## FeMn3Sr6O14 (space group Amm2)
r²SCAN+U results
E_f: -2.59 eV/atom

## Ag6SeF5 (space group C2/m)
r²SCAN results
ρλ product along the least favorable axis: 110 ×10⁻¹⁶ Ω m²

## La10Ge3Sb3 (space group P-62m), 121Sb Mössbauer parameters
r²SCAN results
δ_IS (Sb, rel. to InSb): 1.28 mm/s
Sb quadrupole coupling constant: -2.82 mm/s
V_zz(Sb): 6.42 ×10²¹ V/m²
asymmetry parameter of the electric field gradient at Sb: 0.31

## Zr2Nb2Au (space group I4/mmm)
r²SCAN results
elastic modulus c11: 220 GPa
elastic modulus c12: 105 GPa
elastic modulus c13: 115 GPa
elastic modulus c33: 176 GPa
elastic modulus c44: 44.8 GPa
elastic modulus c66: 41.0 GPa

## C13H18N6O (space group P-1)
HSE results
calculated lowest direct bandgap: 3.91 eV
calculated E_gap with SO coupling: 3.90 eV

## SnFeAg2Se4 (space group Pmn21)
r²SCAN+rVV10 results
energy offset ΔE to the next same-spin valence band: 0.00 eV

## Sn4FeMn (space group I422)
r²SCAN results
unscreened plasma frequency: 3.02 eV
v_F,rms: 3.87 ×10⁵ m/s
ρ_0 × λ: 23.3 ×10⁻¹⁶ Ω m²
lowest plasma frequency ω_p: 2.81 eV
largest intraband plasma frequency: 3.41 eV
ρ_0λ along the best axis: 19.2 ×10⁻¹⁶ Ω m²

## Ru4MnVSi2 (space group R-3m)
r²SCAN results
bulk modulus: 262 GPa

## ScPaCa2P4 (space group P2/m)
r²SCAN results
calculated E_g^dir (with SOC): 0.56 eV

## Ba2AgSbO6 (space group I4/m)
r²SCAN results
average electron effective mass: 2.80 m₀

## Ta2YRb3O8 (space group P-3m1)
r²SCAN results
E_f: -2.90 eV/atom

## Ga4Cu2Zr3 (space group C2/m)
r²SCAN results
n(Zr 4d) per atom summed over filled states: 3.1
Zr 4d-band center vs. E_F (occupied states): -1.97 eV
n(Cu 3d) per atom summed over filled states: 9.6
Cu 3d-band center vs. E_F (occupied states): -3.41 eV
n(Ga 4s) per atom summed over filled states: 1.1
Ga 4s-band center vs. E_F (occupied states): -6.98 eV

## K2In2SnSe6 (space group C2/m)
r²SCAN+rVV10 results
band center ε_5s − E_VBM of occupied Sn states: -7.22 eV
n(Sn 5p) per atom summed over filled states: 2.0
n(Se 4p) per atom summed over filled states: 4.7
band center ε_4p − E_VBM of occupied Se states: -1.72 eV

## TiPd3In2 (space group Cmmm)
r²SCAN results
DOS(E_F): 0.37 per eV per atom

## Cu2ThSi2 (space group I4/mmm)
r²SCAN results
real part of the dielectric constant at a wavelength of 633 nm: 6.8
imaginary part of the dielectric function at 633 nm: 20

## CrCa3N3 (space group Cmcm)
r²SCAN results
average spin moment m_s per Cr site including the moments it induces: 1 μB

## Au6Ti2Hf (space group C2/m)
r²SCAN results
absolute local spin moment on Ti including SOC: 0.63 μB

## Zn4Y3Si4 (space group Immm)
r²SCAN results
elastic modulus c11: 147 GPa
elastic modulus c12: 50.0 GPa
elastic modulus c13: 54.1 GPa
elastic modulus c22: 196 GPa
elastic modulus c23: 57.3 GPa
elastic modulus c33: 201 GPa

## TiInCu3Te4 (space group P21/m)
r²SCAN+rVV10 results
Ti quadrupolar coupling magnitude: 3.15 MHz
highest nuclear quadrupole resonance frequency of titanium: 0.657 MHz

## ThBaNa2Te4 (space group P2/m)
r²SCAN+rVV10 results
E_hull: 45 meV per atom
crystal binding energy relative to isolated atoms: 4.11 eV/atom
density ρ: 5.40 g/cc
ΔH_f (incl. SOC): -1.494 eV/atom

## CuIrY (space group Imma)
r²SCAN results
reflectance (λ = 450 nm): 57 %
reflectance (λ = 550 nm): 59 %
reflectance (λ = 633 nm): 59 %
reflectance (λ = 650 nm): 59 %

## Nb12CuSn3 (space group Pmmm)
r²SCAN results
volume-specific absorption cross-section σ_abs/V of a small sphere in H₂O (400–700 nm): 12 μm²/μm³
volume-specific absorption cross-section σ_abs/V of a small sphere in H₂O (700–1350 nm): 4.0 μm²/μm³

## Rb2FeF4 (space group I4/mmm)
r²SCAN+U results
Neel temperature: 39 K
MFA critical temperature T_c: 96 K
T_CW: -99 K
magnon energy bandwidth: 12 meV
maximum magnon propagation speed: 5.6 km/s
observed: Néel temperature 56.8 K

## Cr2LaKO8 (space group P21/c)
r²SCAN results
calculated bandgap: 2.92 eV